Computed values

When the neutral carbon vacancy (site 1 of 5) in 15R-SiC (carbon-rich, 40 atoms/cell) is calculated with PBE+D3(BJ) (remark: doubtful: it includes the strain energy of another functional's geometry), the formation energy is 4.27 eV.
We ran r2SCAN+D3(BJ) on a sheet of As2Te3 in C2/m (2 layers) (remark: doubtful) and found that its hole mass (harmonic mean over directions) is 0.221 m_e.
We ran PBE on GaAl$_{5}$As$_{6}$ in #25 and found that its lattice constant a is 4.059 Å, its lattice constant b is 12.18 Å, its lattice constant c is 5.726 Å, its density is 3.839 g/cm³, its mean distance to the nearest neighbour is 2.482 Å and its mean distance from As to its 4 nearest neighbours is 2.483 Å.
When the (11-20) surface of FePd in R-3m (4.0 Å film) is calculated with PBE, the work function is 4.28 eV.
When the (111) face of beta-PbF$_{2}$ (6.8 Å thick film) is calculated with HSE06@PBE, the ionization potential is 7.50 eV.
When the (11$\bar{2}$0) face of ordered HgSe$_{0.5}$Te$_{0.5}$ in #156 (9.1 Å thick film) is calculated with WC, the ionization potential is 5.25 eV.
We ran PBE on a titanium atom occupying a niobium lattice site in Ta$_{2}$NbC$_{3}$ in #164 (1 out of 4) and found that its substitution energy is -0.83 eV.
When the (010) face of PtPdSi$_{2}$ in #26 (12.0 Å thick film) is calculated with PBEsol, the mean distance to the nearest neighbour is 2.396 Å, the distance between the film's outermost nuclei is 10.75 Å and the shortest distance between two atoms is 2.361 Å.
We ran PBE+D3(BJ) on ordered BeTe$_{0.75}$Se$_{0.25}$ in #215 and found that its hole mass (harmonic mean over directions) is 0.291 m_e.
When a freestanding sheet of InSb$_{3}$S$_{3}$Te$_{3}$ is calculated with HSE06@PBE, the computed band gap is 1.06 eV.
When the (001) face of LaNbO$_{4}$ in #88 (8.6 Å thick film) is calculated with WC, the surface energy is 0.77 J/m2.
When a sheet of NbMo2S6 in Cm (2 layers) is calculated with PBE+D3(BJ), the mean distance to the nearest neighbour is 2.410 Å, the height between the outermost atoms is 8.995 Å and the mean spacing of the layers is 5.874 Å.
We ran PBE+D3(BJ) on a freestanding sheet of ordered Sb$_{2}$Se$_{0.5}$Te$_{2.5}$ in #10 (1-layer slab) (remark: doubtful) and found that its cleavage energy is 0.44 J/m2.
We ran PBE+D3(BJ) on 1T-HfSe$_{2}$ and found that its volume is 24.2 Å³/atom.
When a neutral As-on-P antisite (next to 3 Al and 1 In) in InAl2P2As in P3m1 (24-atom cell) is calculated with HSE06@PBE, the computed widest gap near the Fermi level is 1.349 eV and the computed gap between filled and empty levels is 1.349 eV.
When the (010) face of Ca$_{2}$PbO$_{4}$ in #55 (9.7 Å thick film) is calculated with r2SCAN, the electron affinity is 3.26 eV.